- FeO(SO4) (C2/c): r2SCAN meta-GGA highest magnetic moment on any atom 2.97 Bohr magnetons, saturation magnetisation μ_0M_s 0.00 T, lowest energy among non-FM spin configurations, referenced to FM -53 meV per magnetic atom
- CoO2H (Pmn21, #31): r2SCAN+rVV10 min ω_opt(Γ) 267 cm⁻¹, highest Γ-point phonon frequency including LO–TO splitting 1851 cm⁻¹
- Al2Ga2Pu (I4/mmm, #139): DFT (PBE) total magnetic moment per atom 0.00 μB per atom
- Gd2Bi (I4/mmm): r2SCAN meta-GGA density ρ 9.43 g/cm^3, ΔE vs. competing phases -34 meV per atom, energy of cohesion 4.25 eV per atom, total DOS at the Fermi energy 0.46 per eV per atom
- Cu3Au-type RhMn3: r2SCAN meta-GGA atomic volume 14.1 Å³ per atom
- Ni2TiScC4 (P4mm, #99): r2SCAN meta-GGA formation energy from the elements -0.28 eV per atom
- K2Ni3F12 (R-3m): r2SCAN+U density ρ 3.44 g/cm^3, ΔE vs. competing phases 52 meV per atom
- GaRhMn6 (P4/mmm, #123): r2SCAN meta-GGA highest magnetic moment on any atom 3.80 Bohr magnetons, saturation magnetisation μ_0M_s 0.03 T, magnitude of the spin polarization at the Fermi level 39 %, lowest energy among non-FM spin configurations, referenced to FM -188 meV per magnetic atom
- TcReBa2O6 (P4/mmm, #123): r2SCAN meta-GGA formation energy from the elements -2.36 eV per atom
- CaB2C2 (I4/mcm): r2SCAN meta-GGA density ρ 2.68 g/cm^3, ΔE vs. competing phases 11 meV per atom, energy of cohesion 6.36 eV per atom, total DOS at the Fermi energy 0.024 per eV per atom
- CrSeI (I41md, #109): DFT (PBE) formation energy from the elements -0.44 eV per atom
- ThTi2N4 (Pm): r2SCAN meta-GGA total magnetic moment per atom 0.00 μB per atom
- CuCsSe3 (C2/c, #15): r2SCAN+rVV10 formation energy from the elements -0.56 eV per atom
- Ti3AsTe2 (R-3m, #166): r2SCAN+rVV10 total magnetic moment per atom 0.00 μB per atom
- W3Ti2C5 (P-6m2, #187), nonmagnetic calculation: r2SCAN meta-GGA B_0 347 GPa
- Cs2NaTlBr6 (Fm-3m): r2SCAN meta-GGA density ρ 4.49 g/cm^3, ΔE vs. competing phases 8 meV per atom, energy of cohesion 2.71 eV per atom